We ran GGA-PBEsol on SrHSCl [P6_3mc, no. 186] and found that its ε_∞ (isotropic average) is 2.912, its static refractive index n(0) averaged over directions is 1.706, its birefringence (n_e − n_o) is -0.104 and its lowest Γ-point phonon frequency excluding acoustic modes (imaginary reported as negative) is 11.90 cm-1. We ran GGA-PBEsol on CsK2Au3Br6 [C2/m, no. 12] and found that its ε_∞ (isotropic average) is 2.521 and its static refractive index n(0) averaged over directions is 1.588. When Rb3InP2 [Ibam, no. 72] is calculated with GGA-PBEsol (remark: doubtful), the ε_∞ (isotropic average) is 7.006 and the static refractive index n(0) averaged over directions is 2.647. We ran GGA-PBEsol on Na2CaPbCl6 [R3, no. 146] and found that its ε_∞ (isotropic average) is 3.132, its static refractive index n(0) averaged over directions is 1.770 and its birefringence (n_e − n_o) is -0.005. When ScInGaAl3P6 [P3, no. 143] is calculated with r2SCAN+D3(BJ)-ATM, the ε_∞ (isotropic average) is 8.289, the static refractive index n(0) averaged over directions is 2.879 and the birefringence (n_e − n_o) is 0.035. We ran EV93 on SrAsPN4 [Cc, no. 9] and found that its ε_∞ (isotropic average) is 4.553 and its static refractive index n(0) averaged over directions is 2.134. We ran r²SCAN on KSnSeS2 [P1, no. 1] and found that its ε_∞ (isotropic average) is 5.052 and its static refractive index n(0) averaged over directions is 2.248. We ran GGA-PBEsol on PbS2 [Pa-3] (remark: doubtful) and found that its ε_∞ (isotropic average) is 10.62 and its static refractive index n(0) averaged over directions is 3.259. When LiAg3TiSe4 [P-43m, no. 215] is calculated with r²SCAN, the ε_∞ (isotropic average) is 5.970, the static refractive index n(0) averaged over directions is 2.443 and the birefringence (n_e − n_o) is 0.000. When CaIn2PbI6 [R3, no. 146] is calculated with GGA-PBEsol, the ε_∞ (isotropic average) is 5.480 and the static refractive index n(0) averaged over directions is 2.341. When AuAlS2 [I-42d, no. 122] is calculated with N12 (remark: doubtful), the ε_∞ (isotropic average) is 6.878 and the static refractive index n(0) averaged over directions is 2.623. We ran r²SCAN on Sr6Al4AsP7 [P1, no. 1] and found that its ε_∞ (isotropic average) is 7.358 and its static refractive index n(0) averaged over directions is 2.712. We ran r2SCAN+D3(BJ)-ATM on SrSi4O9 [P-6c2, no. 188] and found that its ε_∞ (isotropic average) is 2.682, its static refractive index n(0) averaged over directions is 1.638 and its birefringence (n_e − n_o) is -0.014. We ran r2SCAN+D3(BJ) on Ba2SrH3O3Br3 [R3, no. 146] and found that its ε_∞ (isotropic average) is 3.028, its static refractive index n(0) averaged over directions is 1.740 and its birefringence (n_e − n_o) is -0.044. We ran GGA-PBEsol on NaAgTe [Cmme, no. 67] and found that its ε_∞ (isotropic average) is 6.419 and its static refractive index n(0) averaged over directions is 2.534. When InAlPAs [P3m1] (+3% shear strain between [1-100] and [0001]) is calculated with GGA-PBEsol (remark: doubtful), the ε_∞ (isotropic average) is 10.37 and the static refractive index n(0) averaged over directions is 3.220.